Computed values

We ran r2SCAN on intermetallic WNi2RhPt (No. 11) and found that its Fermi-level density of states is 0.71 per eV per atom. When CaGa2VO6 (C2/c) is calculated with r2SCAN+U, the net spin moment is 0.00 μB/atom. When Ce3As2N2 (No. 12) is calculated with r2SCAN, the E above hull is 19 meV per atom, the atomisation energy per atom is 5.47 eV/atom and the calculated density is 6.80 g/cm3. When CaBiO2F (No. 11) is calculated with HSE06, the calculated band gap is 3.51 eV. We ran r2SCAN on Y3ReO7 (yttrium rhenium oxide) (No. 20) and found that its G is 80.5 GPa, its tensile modulus is 206 GPa, its Poisson's ratio is 0.28, its calculated density is 6.48 g/cm3, its bulk modulus of elasticity is 148 GPa and its universal anisotropy factor AU is 0.24. When Ti2ReB2 (P4/mbm) is calculated with r2SCAN, the real permittivity ε′ at 633 nm is 5.6 and the imaginary part of the relative permittivity at 633 nm is 21. When MgPt6Sb (magnesium platinum antimonide) (No. 225) is calculated with r2SCAN, the Fermi-level density of states is 0.62 per eV per atom. When intermetallic YScNi10 (No. 47) is calculated with r2SCAN, the Fermi-level density of states is 0.72 per eV per atom. When Y2TiIr4Si3 (yttrium titanium iridium silicide) (No. 115) is calculated with r2SCAN, the calculated E_gap with SO coupling is 0.00 eV. When Y4Rh2Zn5 (P2/m) is calculated with r2SCAN, the spectral width of the hyperbolic regime is 0.00 eV and the mean imaginary part of the interband dielectric function from 800 to 2500 nm is 41. When the 99Ru Mössbauer spectrum of Tb7RuI12 (R-3) is calculated with r2SCAN+rVV10, the δIS (Ru, rel. to Ru metal) is 0.52 mm/s, the signed quadrupole coupling constant (QCC) of Ru is 0.95 mm/s, the Vzz at the Ru nucleus is 12.2 ×10²¹ V/m² and the EFG asymmetry parameter η at the Ru site is 0.00. We ran r2SCAN+U on Cu2ZnB2O6 (No. 14) and found that its formation enthalpy is -1.81 eV/atom.